Calculated properties

non-crystalline In-Ga oxide of metal composition In:Ga = 2:1, In atom (bonded to 6 O; 3.48 Å from the defect) at interstitial H (charge -1; as H on metal; nearest metals In at 1.9 Å, In at 2.0 Å, In at 2.4 Å, Ga at 2.7 Å and Ga at 3.2 Å); HSE06 on r2SCAN geometries (remark: such values missed their lab check, which had only other elements; a learned potential made the glass; usually not the lowest form at this charge); indium-115 quadrupolar coupling C_Q: 241 MHz
bare C54-TiSi2(001), surface Si atom (bonded to 2 Si and 4 Ti, and to O and Mo of the adsorbate; 0.2 Å below the adsorbate-free surface's top heavy atom) beside reacted MoO2Cl2 (split into ClMoO2 (on Si and Ti) and Cl (on Ti)), coverage 0.64 per nm²; r2SCAN on r2SCAN+rVV10 geometries (remark: the thin slab distorts; the surface is metastable, as it has a lower form; other products may be lower); Si Bader charge (ground state): 0.34 e; Bader charge on Si in the core-hole state, including the charge of the hole: -0.46 e
polar orthorhombic (Pca21) Hf₀.₅Zr₀.₅O₂ with Y on 12.5% of the cation sites and Nb on 12.5% of the cation sites, fully relaxed, one Hf₁₂Zr₁₂Y₄Nb₄O₆₄ SQS, uniform switching through the tetragonal P4_2/nmc structure; HSE06 on r2SCAN+rVV10 geometries; calculated band gap (at the transition state): 4.71 eV
NiAl(110) (clean surface), C atom (in a molecule with no bond to the surface; bonded to 3 C and Ru; one of 2 alike) of intact adsorbed Ru(EtCp)2, coverage 1.08 × 10¹⁴ cm⁻²; PBEsol ΔSCF on r2SCAN+rVV10 geometries (remark: not checked against measurements; the hole is probably overscreened in this small cell); core-level C 1s binding-energy shift (relative to C bonded to 3 C and Ru in gaseous Ru(EtCp)2, after adding the adsorbate-free surface's work function): -0.51 eV